Simulation summary

Within r2SCAN+rVV10, perovskite CaTiO3 with 1 Zn for Ca in 8 formula units (stress-free, space group Pm) (remark: not checked against measurements) is found to have an O character of the VBM of 0.95 and a Ti-projected weight of the conduction band edge of 0.95.